Computed values

In9Ga3Se6TeS5 [#157], biaxial ε∥ = -2%, (0001) plane by PBE+D3(BJ) -> a 6.647 Å, c lattice constant 16.84 Å, density 5.166 g/cm3, nearest-neighbor distance averaged over all atoms 2.550 Å, shortest bond length from Te to its first coordination sphere 2.794 Å, largest Te–ligand distance in the first coordination shell 2.794 Å
P4S3Se3 [#8], biaxial ε∥ = -2.4%, (001) plane by PBE+D3(BJ) -> a 12.49 Å, b 3.397 Å, c lattice constant 9.023 Å, density 3.967 g/cm3, nearest-neighbor distance averaged over all atoms 2.298 Å, shortest bond length from Se to its first coordination sphere 2.327 Å